First-principles data

MACE-MPA-0 (machine-learned potential) run on Ti2Ni2Zn3 (R-3m) finished: elastic constant C44 = 22.17 GPa, Poisson's ratio (Hill average) = 0.385, longitudinal speed of sound in a polycrystal = 4.727 km/s, transverse speed of sound in a polycrystal = 2.047 km/s, elastic Debye temperature = 284.2 K
PET-OMat-S (machine-learned potential) run on MgGa2 (I4/mmm) finished: elastic constant C44 = 6.47 GPa, Poisson's ratio (Hill average) = 0.443, longitudinal speed of sound in a polycrystal = 3.186 km/s, transverse speed of sound in a polycrystal = 1.021 km/s, elastic Debye temperature = 128.9 K
N12 run on BST 50/50 (R3m) finished: elastic constant C44 = 39.00 GPa, Poisson's ratio (Hill average) = 0.307, longitudinal speed of sound in a polycrystal = 5.931 km/s, transverse speed of sound in a polycrystal = 3.130 km/s, elastic Debye temperature = 451.7 K
PET-OMat-S (machine-learned potential) run on Sc4PtAu2Zn (R-3m) finished: elastic constant C44 = 25.52 GPa, Poisson's ratio (Hill average) = 0.356, longitudinal speed of sound in a polycrystal = 3.929 km/s, transverse speed of sound in a polycrystal = 1.859 km/s, elastic Debye temperature = 232.7 K
PET-OMat-S (machine-learned potential) run on YPd2Sn2 (P4/nmm) finished: elastic constant C44 = 19.31 GPa, Poisson's ratio (Hill average) = 0.417, longitudinal speed of sound in a polycrystal = 3.756 km/s, transverse speed of sound in a polycrystal = 1.414 km/s, elastic Debye temperature = 170.4 K
PET-OMat-S (machine-learned potential) run on ZrTiNb2N4 (P3m1) finished: elastic constant C44 = 101.6 GPa, Poisson's ratio (Hill average) = 0.289, longitudinal speed of sound in a polycrystal = 7.941 km/s, transverse speed of sound in a polycrystal = 4.324 km/s, elastic Debye temperature = 648.0 K
PET-MAD-S 1.6 (machine-learned potential) run on TaMo2N3 (P-31m) finished: elastic constant C44 = 235.8 GPa, Poisson's ratio (Hill average) = 0.252, longitudinal speed of sound in a polycrystal = 6.761 km/s, transverse speed of sound in a polycrystal = 3.894 km/s, elastic Debye temperature = 591.9 K
PET-OMAD-S+D3(BJ) (machine-learned potential) run on Li2PdI6 (P-31m) finished: elastic constant C44 = 7.59 GPa, Poisson's ratio (Hill average) = 0.309
PBEsol run on Ga4BAs3Sb2 (R3m) finished: elastic constant C44 = 38.40 GPa, Poisson's ratio (Hill average) = 0.252, Vickers hardness (empirical estimate) = 6.151 GPa, longitudinal speed of sound in a polycrystal = 4.720 km/s, transverse speed of sound in a polycrystal = 2.717 km/s, elastic Debye temperature = 316.8 K
PET-OMat-S (machine-learned potential) run on Zr2NiAsP (P63/mmc) finished: elastic constant C44 = 85.76 GPa, Poisson's ratio (Hill average) = 0.283, longitudinal speed of sound in a polycrystal = 6.008 km/s, transverse speed of sound in a polycrystal = 3.303 km/s, elastic Debye temperature = 426.0 K
PET-OMat-S (machine-learned potential) run on ordered In0.2Al0.8P (I-4) finished: elastic constant C44 = 56.50 GPa, Poisson's ratio (Hill average) = 0.261, Vickers hardness (empirical estimate) = 6.599 GPa, longitudinal speed of sound in a polycrystal = 6.863 km/s, transverse speed of sound in a polycrystal = 3.901 km/s, elastic Debye temperature = 461.9 K
MACE-MPA-0 (machine-learned potential) run on Mn3Sn2 (R-3m) (remark: not the ground state) finished: elastic constant C44 = 36.69 GPa, Poisson's ratio (Hill average) = 0.170, longitudinal speed of sound in a polycrystal = 3.728 km/s, transverse speed of sound in a polycrystal = 2.350 km/s, elastic Debye temperature = 297.7 K
PET-OMat-S (machine-learned potential) run on BeAg2SiSe4 (I-4) finished: elastic constant C44 = 22.42 GPa, Poisson's ratio (Hill average) = 0.341, longitudinal speed of sound in a polycrystal = 4.000 km/s, transverse speed of sound in a polycrystal = 1.966 km/s, elastic Debye temperature = 231.5 K
MACE-MPA-0 (machine-learned potential) run on Ir3Co4 (R3m) finished: elastic constant C44 = 103.0 GPa, Poisson's ratio (Hill average) = 0.283, longitudinal speed of sound in a polycrystal = 5.440 km/s, transverse speed of sound in a polycrystal = 2.990 km/s, elastic Debye temperature = 424.2 K
PET-OMAD-S (machine-learned potential) run on Sc3Rh2In3 (P-62m) finished: elastic constant C44 = 59.67 GPa, Poisson's ratio (Hill average) = 0.279, longitudinal speed of sound in a polycrystal = 4.719 km/s, transverse speed of sound in a polycrystal = 2.611 km/s, elastic Debye temperature = 323.5 K
PET-OMat-S (machine-learned potential) run on PdAuNiSn2 (P3m1) finished: elastic constant C44 = 16.28 GPa, Poisson's ratio (Hill average) = 0.423, longitudinal speed of sound in a polycrystal = 3.426 km/s, transverse speed of sound in a polycrystal = 1.254 km/s, elastic Debye temperature = 159.1 K